orthorhombic Ti₅Co₆Pd (space group Cmmm, no. 65) by DFT (r2SCAN) → nearest neighbours (Ti–Co) 2.50 Å, nearest neighbours (Co–Pd) 2.64 Å
orthorhombic Cu₇Ag (space group Cmmm, no. 65) by DFT (r2SCAN) → colour CIELAB (L*) 85, colour CIELAB (a*) 1, colour CIELAB (b*) 9, colour CIELAB (C*) 9